Hf2CoMg [No. 216] | PET-OMat-S (machine-learned potential) | cell volume per atom: 18.0 Å3/atom
Sr2Cr2O5 [No. 47], without spin polarization | r2SCAN-L | cell volume per atom: 12.2 Å3/atom
Mn4Fe [No. 87] | r2SCAN | cell volume per atom: 11.0 Å3/atom
MgGa2SiO6 [No. 146] | r2SCAN | cell volume per atom: 9.2 Å3/atom
ordered PbSe0.5S1.5 [No. 65] | PBEsol | cell volume per atom: 23.8 Å3/atom
ordered Rb0.5K0.5CuC2 [No. 115] | PBEsol | cell volume per atom: 23.1 Å3/atom
W2Fe3P [No. 194] | PET-OMat-S (machine-learned potential) | cell volume per atom: 12.0 Å3/atom
ordered Ba0.5Ca0.5AgAs [No. 164], ε_[11-20] = +0.75%, uniaxial | r2SCAN | cell volume per atom: 25.0 Å3/atom